DFT results

[r2SCAN+D4] Bi7IrSb24S48 (P1): net moment = 0.0 μB/atom
[DFT-r2SCAN] Dy₃Cu₄Sn₄ (Immm): bulk modulus = 91 GPa
[DFT-r2SCAN] MgZn₃O₄ (P4̄3m): volume = 12 Å³/atom
[r2SCAN+rVV10] Mg6GeO8 (Fm-3m): energy of formation = -2.8 eV/atom
[G0W0 with spin-orbit coupling] KBaVS4 (Pnma): calculated band gap = 2.6 eV
[HSE06 with spin-orbit coupling] LaBiTe (P4/nmm): calculated band gap = 0.0 eV
[DFT-r2SCAN] CaZn₂As₂ (P3̄m1), neutral missing zinc atom: change of the net moment by a vacancy = 0.00 μB
[DFT-HSE06] ErCuS₂ (Pnma) (remark: 4f levels left out): calculated band gap = 2.6 eV
[DFT-r2SCAN] TiWC₂ (101̄4) surface (R3̄m), slab: large: adsorption energy of F by r2SCAN = -1.336 eV
[DFT-r2SCAN] titanium(IV) selenide (Fd3̄m): energy of formation = -1.3 eV/atom
[DFT-HSE06] Bi4Si3O12 (I-43d): energy of formation = -2.0 eV/atom
[DFT-HSE06] wurtzite-kesterite AZTS: calculated least direct gap = 1.82 eV, calculated band gap with spin-orbit coupling = 1.82 eV, density = 4.69 g/cm³, energy above competing phases = -18 meV/atom; vs measured: Ag2ZnSnS4 (pirquitasite, I-4): density 4.822 g/cm³ (calculated from X-ray cell, X-ray diffraction)
[DFT-HSE06] ZrSnO4 (P2/c): calculated band gap = 5.3 eV
[DFT-HSE06] Pb2O(SO4) (C2/m): calculated least direct gap = 4.50 eV, calculated band gap with spin-orbit coupling = 4.16 eV
[DFT-r2SCAN] Ti₄RhAg (P4/mmm): energy of formation = -0.3 eV/atom
[DFT-r2SCAN] Sr₂Ga₂O₅ (101) surface (Pbca): surface energy = 1.2 J/m2
[DFT-r2SCAN] ZrAsSe (P4/nmm): density = 6.83 g/cm³, energy above competing phases = 89 meV/atom, cohesive energy = 4.89 eV/atom, states at Fermi level = 0.36 per eV per atom
[DFT-r2SCAN] BiScO₄ (311) surface (Cmmm): surface energy = 0.8 J/m2
[r2SCAN+rVV10] Cs₃BP₂ (111̄) surface (C2/c) (remark: about 0.7 eV less on a face of like energy): semilocal electron affinity = 0.77 eV, semilocal ionisation energy = 2.85 eV
[r2SCANh] β-zirconium(IV) molybdate: calculated band gap = 4.2 eV
[r2SCAN+rVV10] cadmium diarsenide (411) surface (I4₁22), against: water (remark: from the mean of two unlike faces): semilocal ionisation energy = 5.13 eV, semilocal electron affinity = 4.51 eV
[DFT-r2SCAN] double perovskite Ba₂NiOsO₆: energy of formation = -2.1 eV/atom
[DD-r2SCANH with spin-orbit coupling] Ag₂ZnSiTe₄ (I4̄2m): calculated band gap = 0.8 eV
[r2SCAN+rVV10] Mg₄CdSe₅ (170) surface (Cmc2₁): surface energy = 0.6 J/m2
[DFT-r2SCAN] B32 LiIn: shear modulus = 17 GPa, Young's modulus = 45 GPa
[DFT-r2SCAN] Sc₂MgRh₄Ge₃ (P4̄m2): volume = 17 Å³/atom
[DFT-r2SCAN] Zr₄Ir₇Ge₆ (Im3̄m): net moment = 0.0 μB/atom
[DFT-r2SCAN] FeCo₅ (131) surface (Cmmm): surface energy = 2.5 J/m2
[r2SCAN+rVV10] Na₃AlP₂ (010) surface (Ibam): surface energy = 0.4 J/m2
[DFT-r2SCAN] SrCaSi (Pnma): electronic permittivity by r2SCAN = 12.16
[DFT-r2SCAN] Bi2O2Te (I4/mmm), (100) surface: adsorption energy of whole H2O in r2SCAN = -0.59 eV
[DFT-r2SCAN] B20 TcSi: energy of the cheapest swap of two unlike atoms = 1.96 eV